- Cd1 S1 (P6₃mc, No. 186): r2SCAN mh* (Fröhlich model) 0.92 mₑ, me* (Fröhlich model) 0.16 mₑ
- Cs1 I1 Mo1 O6 (Pna2₁, No. 33): HSE06 high-frequency relative permittivity 3.57, index of refraction 1.89, birefringence Δn 0.068, below-bandgap Fresnel reflectance 0.095, high-frequency polarizability α∞ 17.1 Å³ per formula unit
- RbLi2Ga2(BO3)3 (P2/c): r2SCAN rms vibrational amplitude of Ga in the a direction at 298 K 0.101 Å, √⟨u_b²⟩ of Ga at 298 K 0.073 Å, Ga c-axis RMS displacement at 298 K 0.093 Å, rms vibrational amplitude of B in the a direction at 298 K 0.101 Å, √⟨u_b²⟩ of B at 298 K 0.079 Å, B c-axis RMS displacement at 298 K 0.090 Å
- Ba1 Be2 N2 (I4/mcm, No. 140), at T = 600 K: r2SCAN median phonon mean free path for heat conduction 6.1 nm, median group velocity of heat-carrying phonons 5.0 km/s, τ_median of heat-conducting phonons 1.1 ps
- Ba1 P1 Rb1 S4 (Pnma, No. 62): r²SCAN+rVV10 phonon cut-off frequency ν_max 589 cm⁻¹, maximum longitudinal phonon frequency at the Gamma point 589 cm⁻¹, mean phonon frequency 209 cm⁻¹, θD (from mean phonon frequency) 402 K, maximum phonon gap width Δω_max 127 cm⁻¹, vibrational energy at 0 K 38.9 meV atom⁻¹
- Ag1 Cu2 P1 S4 (Pmn2₁, No. 31): r2SCAN fixed-lattice dE_CBM/dT at 300 K -0.30 meV/K, zero-point renormalization of the conduction band minimum at fixed lattice parameters -77 meV, conduction band edge shift at 300 K (fixed lattice) -128 meV
- LiYbF4 (I41/a), at 600 K: r2SCAN frequency at which the normalised accumulated lattice thermal conductivity for 100 nm crystallites reaches 50% 56 cm⁻¹, frequency at which the normalised accumulated lattice thermal conductivity for 100 nm crystallites reaches 90% 292 cm⁻¹
- O6 Pt1 Sr3 (R3̄, No. 148): r2SCAN enthalpy of formation -2.05 eV atom⁻¹
- Ca3 Ge1 O1 (Pnma, No. 62), holes: r²SCAN+SOC (remark: The undoped crystal's own electrons and holes change the coefficient by 10 μV/K or more up to 10¹⁸ per cm³ at 600 K and up to 10¹⁹ at 900 K, and the second set's often at heavier doping and lower temperature too. Those values hang on the gap, and on giving electrons and holes the same relaxation time. r2SCAN usually makes a gap too narrow. HSE06 gives these bands a gap of 0.65 eV) Seebeck coefficient at 300 K and a carrier concentration of 1e+18 cm⁻³ 341 μV/K, Seebeck coefficient at 300 K and a carrier concentration of 1e+19 cm⁻³ 168 μV/K, Seebeck coefficient at 300 K and a carrier concentration of 1e+20 cm⁻³ 72 μV/K
- Al1 Cl1 O1 (Pmmn, No. 59): r²SCAN+rVV10 vibrational free energy at 50 K 70 meV atom⁻¹, vibrational free energy at 100 K 69 meV atom⁻¹, vibrational free energy at 200 K 61 meV atom⁻¹, vibrational free energy at 298 K 46 meV atom⁻¹, vibrational free energy at 600 K -34 meV atom⁻¹, vibrational free energy at 1000 K -196 meV atom⁻¹
- Ag2 Ba1 S2 Se2 Sn1 (C2, No. 5), holes: r²SCAN+SOC (remark: The undoped crystal's own electrons and holes change the coefficient by 10 μV/K or more up to 10¹⁸ per cm³ at 900 K, and the second set's often at heavier doping and lower temperature too. Those values hang on the gap, and on giving electrons and holes the same relaxation time. r2SCAN usually makes a gap too narrow. HSE06 gives these bands a gap of 1.10 eV) Seebeck coefficient at 600 K and a carrier concentration of 1e+18 cm⁻³ 475 μV/K, Seebeck coefficient at 600 K and a carrier concentration of 1e+19 cm⁻³ 287 μV/K, Seebeck coefficient at 600 K and a carrier concentration of 1e+20 cm⁻³ 118 μV/K
- S4 Sn1 Zn2 (I4̄2m, No. 121), at T = 300 K: r2SCAN lattice contribution to the thermal conductivity along a within one grain of size 100 nm 3.7 W/(m·K), intragrain lattice thermal conductivity along b for a grain size of 100 nm 3.7 W/(m·K), intragrain lattice thermal conductivity along c for a grain size of 100 nm 5.8 W/(m·K)
- B2 Cl1 La1 O4 (P1̄, No. 2): r2SCAN phonon cut-off frequency ν_max 1566 cm⁻¹, maximum longitudinal phonon frequency at the Gamma point 1558 cm⁻¹, mean phonon frequency 527 cm⁻¹, θD (from mean phonon frequency) 1011 K, maximum phonon gap width Δω_max 101 cm⁻¹, vibrational energy at 0 K 98.0 meV atom⁻¹
- Bi1 Ir1 Mg2 O8 (Cmmm, No. 65), at T = 600 K: r2SCAN phonon thermal conductivity 5.7 W/(m·K), κL (isotopically pure) 5.8 W/(m·K), lattice contribution to the thermal conductivity with 100 nm grains 4.2 W/(m·K), phonon thermal diffusivity 1.7 mm²/s, isochoric heat capacity per unit volume 3.29 MJ/(m³ K), anharmonic linewidth/frequency (heat-capacity-weighted, %) 3.6
- Ba1 Ge2 Sr3 (Pmc2₁, No. 26): r²SCAN+SOC (remark: The undoped crystal's own electrons and holes change the coefficient by 10 μV/K or more up to 10¹⁸ per cm³ at 600 K and up to 10¹⁹ at 900 K, and the second set's often at heavier doping and lower temperature too. Those values, of which some even have their sign reversed, hang on the gap, and on giving electrons and holes the same relaxation time. r2SCAN usually makes a gap too narrow. HSE06 gives these bands a gap of 0.54 eV) conductivity-to-relaxation-time ratio (undoped, c direction, 300 K) 0.00051 ×10¹⁸ per Ω m s, conductivity-to-relaxation-time ratio (undoped, c direction, 600 K) 0.052 ×10¹⁸ per Ω m s, conductivity-to-relaxation-time ratio (undoped, c direction, 900 K) 0.33 ×10¹⁸ per Ω m s
- F12 Mg1 Sb2 (C2, No. 5): r²SCAN+rVV10 and r²SCAN Frohlich constant for electrons 3.57, electron polaron stabilization energy 192 meV, electron polaron effective mass 1.7 mₑ, average LO phonon energy 51 meV
- S1 Ta6 (P1̄, No. 2), at T = 600 K: r2SCAN (remark: metallic, and in good metals electrons carry most of the heat; the lattice part leaves out scattering by electrons, so may be too high) phonon thermal conductivity 3.5 W/(m·K), κL (isotopically pure) 3.5 W/(m·K), lattice contribution to the thermal conductivity with 100 nm grains 2.5 W/(m·K), phonon thermal diffusivity 1.5 mm²/s, isochoric heat capacity per unit volume 2.33 MJ/(m³ K), anharmonic linewidth/frequency (heat-capacity-weighted, %) 1.7
- α-SrCr₂O₄, at T = 600 K: r²SCAN+U 100 × F_cubic/F_harmonic at classical thermal displacements 20, four-phonon share of heat-carrying phonon scattering in per cent 7, percentage contribution of tunneling to thermal conductivity 7
- Be1 Hg1 S2 (Pna2₁, No. 33): r2SCAN strongest infrared line wavenumber 507 cm⁻¹, IR intensity of the most intense mode 547 km/mol, total IR intensity 2036 km/mol, highest LO frequency of the IR-active modes 581 cm⁻¹
- ThGeSe (I4/mmm): PBEsol+SOC superconducting pairing gap 0.084 meV, relative spread of the superconducting gap 150 %, London penetration depth λL 59 nm, coherence length in the superconducting state 1300 nm, γ (with electron-phonon mass enhancement) 2.5 mJ/(K² mol of formula units), spin-summed Fermi-level DOS 0.24 per eV per atom
- Sr2Ag2SeSF2 (P4mm): r2SCAN (remark: without LO-TO splitting) highest Γ-point phonon frequency 306 cm⁻¹
- Ga1 Mn1 S7 Y3 (P6₃, No. 173), at T = 600 K: r2SCAN phonon thermal conductivity 1.1 W/(m·K), κL (isotopically pure) 1.1 W/(m·K), lattice contribution to the thermal conductivity with 100 nm grains 0.95 W/(m·K), phonon thermal diffusivity 0.56 mm²/s, isochoric heat capacity per unit volume 1.94 MJ/(m³ K), anharmonic linewidth/frequency (heat-capacity-weighted, %) 5.2
- Bi1 In1 O8 Ta2 (P1̄, No. 2), at T = 600 K: r2SCAN 100 × F_cubic/F_harmonic at classical thermal displacements 20, four-phonon share of heat-carrying phonon scattering in per cent 22, percentage contribution of tunneling to thermal conductivity 54
- In3GaP4 (P-43m), electrons: r²SCAN+SOC Seebeck coefficient at 300 K and a carrier concentration of 1e+18 cm⁻³ -198 μV/K, Seebeck coefficient at 300 K and a carrier concentration of 1e+19 cm⁻³ -76 μV/K, Seebeck coefficient at 300 K and a carrier concentration of 1e+20 cm⁻³ -37 μV/K
- CaC2-type LuC2 (I4/mmm): r2SCAN plasma energy ħω_p along a 6.9 eV, Drude plasma energy ħω_p in the c direction 8.5 eV
- Y4O4S3 (Amm2), electrons: r²SCAN+SOC Seebeck coefficient at 600 K and a carrier concentration of 1e+18 cm⁻³ -611 μV/K, Seebeck coefficient at 600 K and a carrier concentration of 1e+19 cm⁻³ -414 μV/K, Seebeck coefficient at 600 K and a carrier concentration of 1e+20 cm⁻³ -226 μV/K, Seebeck coefficient at 600 K and a carrier concentration of 1e+21 cm⁻³ -73 μV/K
- Ba1 Br2 F8 (I4̄, No. 82): r2SCAN shortest Br–F distance 1.88 Å, shortest Ba–F distance 2.66 Å
- La3 Mg2 O14 Sb3 (R3̄m, No. 166), electrons in the conduction band: HSE06+SOC Seebeck coefficient at 300 K and a carrier concentration of 1e+18 cm⁻³ -377 μV/K, Seebeck coefficient at 300 K and a carrier concentration of 1e+19 cm⁻³ -190 μV/K, Seebeck coefficient at 300 K and a carrier concentration of 1e+20 cm⁻³ -57 μV/K
- alpha-SrSiO₃ (C2/c, No. 15), holes: HSE06+SOC (remark: The holes are so heavy that they may hop rather than move in bands, which the calculation assumes) Seebeck coefficient at 900 K and a carrier concentration of 1e+18 cm⁻³ 844 μV/K, Seebeck coefficient at 900 K and a carrier concentration of 1e+19 cm⁻³ 646 μV/K, Seebeck coefficient at 900 K and a carrier concentration of 1e+20 cm⁻³ 447 μV/K, Seebeck coefficient at 900 K and a carrier concentration of 1e+21 cm⁻³ 249 μV/K
- Hf1 Se2 (R3̄m, No. 166): HSE06+SOC Seebeck coefficient Sa of the undoped material at 600 K 52 μV/K, Seebeck coefficient Sa of the undoped material at 900 K -25 μV/K, Seebeck coefficient Sc of the undoped material at 600 K -442 μV/K, Seebeck coefficient Sc of the undoped material at 900 K -210 μV/K
- CdZnGe2P4 (I-4): HSE06+SOC intrinsic carrier concentration at 900 K 7.3e+14 cm^-3
- ZnSe (R3m): r2SCAN Frohlich constant for electrons 0.379, electron polaron stabilization energy 12 meV, electron polaron effective mass 0.14 mₑ, Fröhlich coupling constant α for holes 0.858, stabilisation energy of the hole polaron 27 meV, m* (hole polaron) 0.92 mₑ